With r²SCAN shifted to the HSE06 gap, we obtain for PaYCa2O6 (space group R3, no. 146) a lowest photon energy with direct absorption coefficient α_dir ≥ 1 μm⁻¹ of 5.59 eV, a calculated absorption onset relative to the band gap of 0.15 eV, a lowest photon energy with direct absorption coefficient α_dir ≥ 10 μm⁻¹ of 6.23 eV, an optical absorption coefficient for vertical transitions at a wavelength of 589 nm of 0.00 per μm and an ideal PCE at 0.5 μm absorber thickness (direct transitions only) of 0.0 %.